Calculated properties

ordered EuI1.25Br0.75 (Pm) by r2SCAN+rVV10 → crystal density 6.20 g/cm3, E_compound − E_competing phases 11 meV atom⁻¹, cohesive energy of the solid 3.82 eV per atom
Ni2As (P4/nmm) by DFT-r2SCAN → crystal density 8.61 g/cm3, cohesive energy of the solid 4.27 eV per atom, total DOS at the Fermi energy 0.902 per eV per atom
CdCl2-type NiBr2 (R-3m) by DFT-r2SCAN → crystal density 4.89 g/cm3, E_compound − E_competing phases -317 meV atom⁻¹, cohesive energy of the solid 3.14 eV per atom [lab value: density = 5.098 g/cm³ (300 K), cohesive energy = 2.97 eV per atom]
LiCuMnS2 (P2/m) by DFT-r2SCAN → crystal density 3.86 g/cm3, E_compound − E_competing phases 10 meV atom⁻¹, cohesive energy of the solid 3.88 eV per atom
TiFeRh2 (Fm-3m) by DFT-r2SCAN → crystal density 9.22 g/cm3, E_compound − E_competing phases 85 meV atom⁻¹, cohesive energy of the solid 5.59 eV per atom, total DOS at the Fermi energy 1.05 per eV per atom
Ca6Ti6GeF40 (P1) by r2SCAN+U → crystal density 2.65 g/cm3, E_compound − E_competing phases 2 meV atom⁻¹
ZrRhAs (F-43m) by DFT-r2SCAN → crystal density 7.99 g/cm3, E_compound − E_competing phases 11 meV atom⁻¹, cohesive energy of the solid 5.81 eV per atom
Ba2TeCl3 (I4/mmm) by DFT-r2SCAN → crystal density 4.01 g/cm3, E_compound − E_competing phases 37 meV atom⁻¹, cohesive energy of the solid 4.24 eV per atom